First-principles data

r2SCAN meta-GGA gives FeZr$_{23}$N$_{12}$ in Pmm2, no. 25 a net spin moment of 0.00 μ_B/atom. r2SCAN+rVV10 predicts that MnSbS$_3$ in C2/m, no. 12 has a net spin moment of 0.00 μ_B/atom. r2SCAN+rVV10 predicts that Ti8ON7 in Fm-3m has a net spin moment of 0.00 μ_B/atom. r2SCAN meta-GGA predicts that BaPd3Zn2 in P6/mmm has a net spin moment of 0.00 μ_B/atom.